When Pt2YB2C (I4/mmm, tetragonal) is calculated with r²SCAN, the absorption cross section per particle volume (C_abs/V) for a small sphere immersed in water, 400 to 700 nm is 15 μm²/μm³ and the absorption cross section per particle volume (C_abs/V) for a small sphere immersed in water, 700 to 1350 nm is 11 μm²/μm³.
We ran r²SCAN on B2 ZrPd (Pm-3m) and found that its absorption cross section per particle volume (C_abs/V) for a small sphere immersed in water, 400 to 700 nm is 30 μm²/μm³ and its absorption cross section per particle volume (C_abs/V) for a small sphere immersed in water, 700 to 1350 nm is 4.6 μm²/μm³.
We ran r²SCAN on Bi3Au11 (Immm, orthorhombic) and found that its absorption cross section per particle volume (C_abs/V) for a small sphere immersed in water, 400 to 700 nm is 14 μm²/μm³ and its absorption cross section per particle volume (C_abs/V) for a small sphere immersed in water, 700 to 1350 nm is 3.1 μm²/μm³.
When Ni2ZnSi (Fm-3m) is calculated with r²SCAN, the absorption cross section per particle volume (C_abs/V) for a small sphere immersed in water, 400 to 700 nm is 20 μm²/μm³ and the absorption cross section per particle volume (C_abs/V) for a small sphere immersed in water, 700 to 1350 nm is 9.7 μm²/μm³.
When AgPtCa6 (Amm2, orthorhombic) is calculated with r²SCAN, the absorption cross section per particle volume (C_abs/V) for a small sphere immersed in water, 400 to 700 nm is 59 μm²/μm³ and the absorption cross section per particle volume (C_abs/V) for a small sphere immersed in water, 700 to 1350 nm is 5.9 μm²/μm³.
When Nb4C2SbAs (P-6m2, hexagonal) is calculated with r²SCAN, the absorption cross section per particle volume (C_abs/V) for a small sphere immersed in water, 400 to 700 nm is 14 μm²/μm³ and the absorption cross section per particle volume (C_abs/V) for a small sphere immersed in water, 700 to 1350 nm is 4.1 μm²/μm³.
We ran r2SCAN+rVV10 on Tl2Cs3Br7 (I4/mmm, tetragonal) and found that its absorption cross section per particle volume (C_abs/V) for a small sphere immersed in water, 400 to 700 nm is 7.3 μm²/μm³ and its absorption cross section per particle volume (C_abs/V) for a small sphere immersed in water, 700 to 1350 nm is 15 μm²/μm³.
When Al2Pd4HfLa (P-6m2, hexagonal) is calculated with r²SCAN, the absorption cross section per particle volume (C_abs/V) for a small sphere immersed in water, 400 to 700 nm is 19 μm²/μm³ and the absorption cross section per particle volume (C_abs/V) for a small sphere immersed in water, 700 to 1350 nm is 7.6 μm²/μm³.